DFT results

* clean aluminum (111) surface, ordered monolayer of the sulfonic acid C12H26O3S (R-SO3H → RSO3* + ½ H2, R = dodecyl), 4.84 molecules/nm², 1 per cell: r²SCAN+rVV10 on rev-vdW-DF2 geometries (remark: not checked against measurements; a thicker slab binds a little more weakly) reaction energy per molecule (from the uncoated surface and the gas, negative if favourable) -2.99 eV
* intermediate 1 for Si-N cleavage of SiF3-N(SiH3)2 (Si3N4 cluster model) by H3PO4 in aqueous solution, 4 further explicit waters, etchant at 1 mol/L, associative path; at this point: adduct: ωB97M-V/SMD//B3LYP-D4 Si-N Wiberg bond order (bond to the leaving group) 0.75, intrinsic atomic orbital charge on the central Si 1.96 e, intrinsic atomic orbital charge on the leaving N -1.33 e, Si-O Wiberg bond order (new bond) 0.59
* h-BN in P63/mmc, O on N's site next to Si on B's site, at the measured lattice, charge -1, spin 1/2, about C1 symmetry, nucleus: B with 3 N at 1.43 to 1.47 Å, 2.87 Å from the atom with the most spin: DD-PBE0 on HSE06 geometries (remark: this charge is never the stable one) isotropic ¹¹B hyperfine coupling a 7.42 MHz, axial ¹¹B hyperfine coupling b (A∥ = a + 2b) 0.78 MHz, quadrupole coupling eQVzz/h of ¹¹B 3.66 MHz, net spin on the atom (in its Voronoi cell) 0.005 electrons
* aluminium nitride, defect pair of zirconium incorporated on the aluminum sublattice and a nitrogen self-interstitial (Zr_{Al}–N_{i}), charge -2, Cs symmetry, local vibrational mode: the 2nd highest of 3, mostly of atoms other than the defect's N: r²SCAN isotope shift of the harmonic wavenumber (¹⁵N in place of ¹⁴N at the defect's N) -2.8 cm-1, isotope shift of the harmonic wavenumber (¹⁵N in place of ¹⁴N at an N 2.31 Å from the defect's N) -26.8 cm-1
* an NbOI2-type monolayer of NbOI2, at +1% biaxial strain, uniform polarization reversal at fixed lattice, s is the path length over all atoms: r²SCAN+rVV10 (remark: not checked against measurements) energy relative to the start at s = 0.05 Å 4.5 meV per 8-atom cell, energy relative to the start at s = 0.1 Å 20.7 meV per 8-atom cell, energy relative to the start at s = 0.16 Å 34.1 meV per 8-atom cell, energy relative to the start at s = 0.25 Å 11.4 meV per 8-atom cell, energy relative to the start at s = 0.31 Å 6.4 meV per 8-atom cell
* system of one F atom and an unsupported 1H-MoS2 monolayer with one vacant S site in its upper face, where it lands from above: r²SCAN+rVV10 harmonic wavenumber of the guest with the sheet held still (highest mode) 386 cm-1, harmonic wavenumber of the guest with the sheet held still (2nd highest mode) 330 cm-1, harmonic wavenumber of the guest with the sheet held still (3rd highest mode) 224 cm-1
* clean nickel (111) surface, ordered monolayer of the amine C4H11N (R-NH2 → RNH2*, R = butyl), 3.85 molecules/nm², 1 per cell: rev-vdW-DF2 (remark: this kind of calculation missed its lab check; such tilts were far too large) tilt of the tails from the surface normal 24 degrees
* pristine Rh(111), band of the antisymmetric C-H stretch of CH3 bonded to Si (6 modes per cell) at the reacting site after the step SiMe3(NMe2) → SiMe3* + NMe2*, slab model with a cell area of 1.0 nm²: r²SCAN+rVV10 (remark: not checked against measurements; the product may have lower forms) infrared intensity (per cell, field normal to the surface) 27 km/mol
* Zr on Ta's site in amorphous Ta39Al14N47, mean over sites: PBEsol on r²SCAN geometries (remark: not checked against measurements; a learned potential made the glass; sites were chosen for an easy hop of the host's atom) binding energy to a neighbouring Ta vacancy (positive if they attract) 0.11 eV, barrier to hop into a neighbouring Ta vacancy 1.11 eV, activation energy of the vacancy hop relative to Ta's own (barrier difference less binding) -0.51 eV
* bare Ta(110) surface, Cl atom (bonded to Mo) of intact adsorbed MoCl5, at a coverage of 0.81/nm²: r²SCAN on r²SCAN+rVV10 geometries (remark: at best metastable, as a reacted form is lower) Bader charge of Cl (ground state) -0.61 e
* N2H4* → NH2NH* + H* on Mo(110) precovered with 6.2 I/nm², periodic surface cell of 1.12 square nanometres: harmonic transition-state theory on rev-vdW-DF2 (remark: this method missed its lab check on clean surfaces' barriers; any barrier to entering the layer is left out) log10 of the reaction probability per collision from the gas (300 °C, if the layer doesn't block it) -0.4
* the aqueous cleavage of the Si-Si bond of SiHF2-SiH3 (a cluster model of silicon) by F⁻ with NH4⁺, 3 further explicit waters, etchant at 1 mol/L, its parts already together, associative path: LC-ωPBE-D3(BJ)/SMD//B3LYP-D4 (remark: this method missed its lab check) Gibbs energy of the reactant complex relative to the separated reactants (25 °C) 25.6 kJ/mol, Gibbs energy of the first transition state relative to the separated reactants (Si-F forms and Si-O forms, 25 °C) 59.8 kJ/mol, Gibbs energy of the first intermediate relative to the separated reactants (adduct, 25 °C) 19.4 kJ/mol, Gibbs energy of the second transition state relative to the separated reactants (Si-Si breaks, 25 °C) 73.5 kJ/mol, Gibbs energy of the second intermediate relative to the separated reactants (with the bond broken and a new group on the center, 25 °C) 55.5 kJ/mol, Gibbs energy of the product complex relative to the separated reactants (25 °C) -123.2 kJ/mol
* p(2×2) asymmetric-dimer phase of clean Si0.5Ge0.5(100), Cl atom (bonded to Si of the surface) of reacted Si2Cl6 (split into Cl5Si2 (on Ge) and Cl (on Si)), at a coverage of 0.82/nm²: HSE06 ΔSCF on r²SCAN+rVV10 geometries (remark: not checked against measurements; one random arrangement of the alloy; other products may be lower) core-level Cl 2p3/2 binding-energy shift (relative to Cl bonded to Si in gaseous Si2Cl6) -2.61 eV
* 4H-carborundum, defect pair of antisite carbon on the silicon sublattice and fluorine incorporated on the carbon sublattice (C_{Si}–F_{C}), occupying the hexagonal Si and quasi-cubic (k) C sites, and after gaining an electron the hexagonal C and hexagonal Si sites, net magnetization 1 μB in charge state -2 and 0 μB in charge state -3, metastable in charge state -3: HISS (remark: one charge is never the lowest (negative U); such barriers missed their lab check, and real ones can be far lower) classical capture barrier from the configuration-coordinate curves (electron capture at charge -2) 0.07 eV, Marcus capture barrier (electron capture at charge -2) 0.07 eV
* amorphous oxide with a metal composition of In:Ga:Zn = 5:1:6, Zn atom (bonded to 4 O; 2.73 Å from the defect) at interstitial H (charge +1; as a hydroxyl; nearest metals In at 2.6 Å, Zn at 2.7 Å, In at 2.8 Å, In at 2.8 Å and Ga at 2.9 Å): r²SCAN (remark: such values missed their lab check; a learned potential made the glass) quadrupole coupling C_Q of ⁶⁷Zn -19.7 MHz, field-gradient asymmetry η 0.67
* Zn at an Ru site in a-Ru50Ta50, avg. over sites: PBEsol on r²SCAN geometries (remark: not checked against measurements; a learned potential made the glass; only 2 sites gave a value; sites were chosen for an easy hop of the host's atom) binding energy to a neighbouring Ru vacancy (positive if they attract) -0.12 eV, barrier to hop into a neighbouring Ru vacancy 0.49 eV
* Cl-modified Ge(100) (6.3 Cl atoms/nm² added to the clean p(2×2) buckled-dimer surface), recoil ejection of Cl from the surface, 4.026 eV Cl recoil perpendicular to and away from the surface, outermost site, 1 Cl–Ge surface bond, cell area 1.28 nm², 0 K, one run: r²SCAN molecular dynamics rise of the Cl (at 13.21 fs) 0.58 Å, rise of the Cl (at 25.29 fs) 1.02 Å, rise of the Cl (at 43.78 fs) 1.54 Å, rise of the Cl (at 68.38 fs) 2.05 Å, rise of the Cl (at 99.64 fs) 2.54 Å
* amorphous oxide with a metal composition of In:Ga:Zn = 2:3:1, O atom (bonded to 2 In, 1 Ga and 1 Zn; 3.32 Å from the defect) at an O vacancy (charge +2; the missing O was bonded to 1 In, 2 Ga and 1 Zn; nearest metals In at 2.0 Å, Ga at 2.0 Å, Zn at 2.2 Å, Ga at 2.4 Å and Ga at 3.4 Å): HSE06 on r²SCAN geometries (remark: such values missed their lab check; a learned potential made the glass; includes a lasting rearrangement of the glass; the sign means little, as η is near 1) quadrupole coupling C_Q of ¹⁷O -2.21 MHz
* a-GeSe2, one H2O molecule, bottleneck geometry for a single cell: centre to nearest atom of the empty glass 1.84 Å, shortest guest–glass separation H···Se 2.30 Å: PBE0-D3(BJ) on r²SCAN+rVV10 geometries (remark: not checked against measurements; a learned potential made the glass; a lower path may be missing) barrier to permeation (highest point of the easiest path through the glass, relative to the free gas) -0.03 eV, barrier to diffusion (highest point of the easiest path through the glass, relative to the lowest site) 0.47 eV
* interstitial H in amorphous In2O3 (in cells of 150 atoms), Δμ = 0 relative to ½H2, E_F = CBM, sample 1 with 150 atoms: HSE06 (relaxed in HSE06) (remark: a learned potential made the glass; the activation energy is too high, to judge by measurements on In-Ga-Zn oxides) lowest formation energy plus long-range migration barrier (charge +1) -0.41 eV
* magnesium monoxide, defect pair of titanium incorporated on the magnesium sublattice and an oxygen vacancy (Ti_{Mg}–V_{O}), charge -1, spin 3/2, about C4v symmetry, nucleus: O with 5 Mg at 2.01 to 2.12 Å and 1 Ti at 2.24 Å, 2.24 Å from the atom with the most spin, mean of 4 alike: DD-PBE0 on HSE06 geometries isotropic ¹⁷O hyperfine coupling a -1.75 MHz, axial ¹⁷O hyperfine coupling b (A∥ = a + 2b) 1.26 MHz, quadrupole coupling eQVzz/h of ¹⁷O 0.24 MHz, net spin on the atom (in its Voronoi cell) 0.067 electrons
* ligand-exchange pathway from In(CH3)3 + GeH4 to InH(CH3)2 + GeH3CH3 in the gas phase: r²SCAN-D4//ωB97X-D3(BJ) (remark: not checked against measurements) activation enthalpy at 298 K (from separated reactants, singlet path) 129.2 kJ/mol
* amorphous indium gallium oxide with an atomic In:Ga ratio of 2:1, O atom (bonded to 4 In; to 3 In and 1 Ga without the defect; 2.27 Å from the defect) at an O vacancy (charge +2; the missing O was bonded to 4 In; nearest metals In at 1.8 Å, In at 2.3 Å, In at 2.5 Å, In at 2.8 Å and Ga at 3.5 Å): LAK on r²SCAN geometries (remark: such values missed their lab check; a learned potential made the glass; includes a lasting rearrangement of the glass) quadrupole coupling C_Q of ¹⁷O 4.86 MHz
* bare monoclinic-phase HfO2 (001) substrate, C atom (in C4F4; bonded to 2 F and C, and to O of the surface) of reacted hexafluorobutadiene (split into C4F4 (on Hf and O) and 2 × F (on Hf)), at a coverage of 0.95/nm²: r²SCAN ΔSCF on r²SCAN+rVV10 geometries (remark: not checked against measurements; the surface is metastable, as it has a lower form; other products may be lower; less sure, as electrons probably drifted into a level that the hole pulls down) core-level C 1s binding-energy shift (relative to C bonded to 2 F and C in gaseous C4F6) 0.45 eV, final-state (screening) part of the C 1s shift (relative to C bonded to 2 F and C in gaseous C4F6) -1.03 eV